ωB97X-D3(BJ) predicts that the saddle point for the gas-phase Mo(NH$_{2}$)Cl$_{4}$ + NH$_{3}$ → Mo(NH$_{2}$)$_{2}$Cl$_{3}$ + HCl protonolysis reaction (on the doublet potential energy surface) has a bond-forming H···Cl distance of 1.37 Å and a Mayer bond index for the forming H-Cl bond of 0.77.